Computed values

compound	space group	system	method	remark	conduction band minimum below the vacuum level [eV]
Ge4SSe3	Cmc21, orthorhombic	nanosheet, 2-layer	rev-vdW-DF2	doubtful	3.8
CuPt-ordered Ga2PAs (11-20)	-	7.8 Å thick	DFT (LDA)	-	4.3
Bi2Sb2S3Te3	-	nanosheet	optB86b-vdW	-	5.1
CsAu2F7	C2/c	(001) surface, 6.3 Å film	DFT-HSE06	-	4.9
In2AlTe4	I-42m	(101) surface, 11.3 Å film	DFT-r2SCAN	-	4.7
CaZnP (001)	C2/m, monoclinic	12.5 Å thick	DFT-PBEsol	-	2.2
KGeF2Cl (010)	P21/m, monoclinic	8.8 Å thick	DFT-PBEsol	-	2.6
InGa2As2Sb (010)	Cm, monoclinic	8.4 Å thick	r2SCAN+D4	-	3.8
CdHgZnSe3 (010)	Cm, monoclinic	10.5 Å thick	DFT-r2SCAN	-	4.4
wurtzite-derived Mg2SbN3 (100)	-	5.1 Å thick	vdW-DF3-opt2	-	3.6
InGa2Al3P6 (100)	C2, monoclinic	5.9 Å thick	DFT-HSE06	-	4.9
LiUN2 (001)	I41/amd, tetragonal	11.0 Å thick	DFT-r2SCAN	-	1.8